A vacancy of Ga in β-Ga2O3 (C2/m) (charge 0, spin 1/2, on the Ga site with 4 O at a mean 1.84 Å, about C1 symmetry, nucleus: Ga with 5 O at 1.88 to 2.10 Å, 3.79 Å from the atom with the most spin) was studied in r2SCAN on HSE06 geometries (remark: this charge is never the stable one), where its ⁶⁹Ga quadrupolar coupling constant CQ equals 27.9 MHz and its spin density integrated over the atom's Voronoi cell equals 0.002 electrons.
B on Ga's site in wurtzite GaN (P63mc) (charge +1, spin 1/2, about C3v symmetry, nucleus: Ga with 4 N at 1.93 to 2.05 Å, 5.2 Å from the atom with the most spin, mean of 3 alike) was studied in DD-PBE0 on HSE06 geometries, where its ⁶⁹Ga quadrupolar coupling constant CQ equals 24.6 MHz and its spin density integrated over the atom's Voronoi cell equals 0.001 electrons.
A lithium-on-zinc substitution in monoclinic InGaZnO4 (P2/m) (Ga and Zn ordered in rows, charge 0, spin 1/2, about C1 symmetry, nucleus: Ga with 4 O at 1.84 to 1.87 Å, 2.66 Å from the atom with the most spin) was studied in DD-PBE0 on HSE06 geometries, where its ⁶⁹Ga quadrupolar coupling constant CQ equals 10.9 MHz and its spin density integrated over the atom's Voronoi cell equals -0.004 electrons.